DFT results

DFT (PBEsol) gives the neutral V_Ta defect (site 2 of 3) in C6HfTa5 (P-3m1) (relative to the pure elements, supercell of 48 atoms) a defect formation energy of 4.68 eV.

PET-OMat-S (machine-learned potential) predicts that CoPt2Si3 (P21/m) has a volume of 13.7 Å³/atom.

DFT (r2SCAN) predicts that the (110) CrIrSiV surface (F-43m) (film thickness 4.1 Å) (remark: doubtful) has a density of states within about 0.2 eV of the Fermi level of 0.599 states/eV per atom, a spin polarisation near the Fermi level of -28.20 % and a largest spin moment on one atom of 3.137 μB.

TASK predicts that C5Si3Ta2 (Cm) has a density of states within about 0.4 eV of the Fermi level of 0.318 states/eV per atom.